First-principles data

formula; symmetry; case; method; magnetic moment per atom [Bohr magnetons per atom]
Cu2Ag2Co; Fmmm; -; TM; 0.32
CrTa2S6; C2/m; 2D sheet, 1 layer thick; HSE06+D3(BJ); 0.27
UAs; Fm-3m; -; HSE; 1.32
A-type diterbium trioxide; -; (0001) slab, 5.8-Å-thick slab; HSE; 2.40
Ni2Pt7; -; (11-20)-oriented slab, ~7 Å thick ({211} of the parent cubic lattice); HSEsol; 0.52
NiCoRu2; R-3m; (11-20) slab, 6.5-Å-thick slab; HSE; 1.39
Fe6MnCo2; R-3; -; vdW-DF2; 2.16
Ni8Pd2CoMn; I4mm; -; GGA-PBEsol; 0.88